Computed values

compound & space group & functional & result \\
\hline
VMo & Pm$\bar{3}$m & PET-OMAD-S (machine-learned potential) & arithmetic mean of the Voigt and Reuss shear moduli 50.91 GPa; E$_{Hill}$ 141.6 GPa; maximum zone-centre vibrational frequency of the computational cell 301.6 cm-1; enthalpy of mixing ΔH$_{mix}$ with respect to pure Im$\bar{3}$m molybdenum and Im$\bar{3}$m vanadium -129.5 meV per atom; Voigt-Reuss-Hill Poisson ratio ν$_{VRH}$ 0.390; longitudinal sound velocity v$_{l}$ (polycrystalline) 5.698 km/s \\
Hf2ZrTe3H6 & Cm & DFT (PBEsol) & mean Zr-site bond distance (CN = 6) 2.131 Å \\